Calculated properties

MgIn6Cl8 (R-3)
functional: r2SCAN+rVV10
nearest neighbours (Mg–Cl): 2.49 Å
nearest neighbours (In–Cl): 2.82 Å